Calculations on ordered Cd0.25Mg0.75O [P-4m2, No. 115] with r²SCAN+rVV10 yield a volume of 13 Å³ per atom.
Calculations on La2Fe2AlSiC [Cm, No. 8] with PET-OMat-S (machine-learned potential) yield a volume of 18 Å³ per atom.
Calculations on Ca2InCuP2 [P-6m2] with GGA-PBEsol yield a volume of 21 Å³ per atom.
Calculations on HgSc4As4Se [R3m] with DFT-LDA yield a volume of 27 Å³ per atom.
With GGA-PBEsol, we obtain for Ca2Cd2ZnTe5 [R3m] a volume of 36 Å³ per atom.
With PET-OMAD-S (machine-learned potential), we obtain for A15 Nb3Te a volume of 18 Å³ per atom.
With HSE, we obtain for ErNbAl4 [F-43m, No. 216] a volume of 18 Å³ per atom.
With DFT-LDA, we obtain for Ag3ScIn2Te6 [C2] a volume of 32 Å³ per atom.